Calculated properties

Q: What does DFT (r2SCAN) give for Cu2GaS3 (Imm2, orthorhombic)?
A: The band centre from the Fermi level (filled shells, S 3p) is -3.76 eV.

Q: What does DFT (r2SCAN) give for Cu2AsS4 (I-42m, tetragonal)?
A: The band centre from the Fermi level (filled shells, S 3p) is -3.36 eV.

Task: estimate the DFT (r2SCAN) result for ZrSnSb (P4/nmm, tetragonal).
Answer: band centre from the Fermi level (filled shells, Sb 5s) -9.06 eV, electrons per atom (filled shells, Sb 5p) 3.5 and band centre from the Fermi level (filled shells, Sb 5p) -2.42 eV

Task: estimate the DFT (r2SCAN) result for GaNbS2 (P-6m2, hexagonal).
Answer: band centre from the Fermi level (filled shells, S 3p) -4.35 eV